First-principles data

Q: What does HSE06 on r²SCAN geometries give for an O atom (bonded to 2 In and 1 Ga at 1.88 to 2.19 Å) in In-Ga-O in the amorphous phase (In:Ga at. ratio 1:2) (undefected host, quenched structure no. 7) (remark: such values missed their lab check; a learned potential made the glass)?
A: The ¹⁷O C_Q is 4.48 MHz.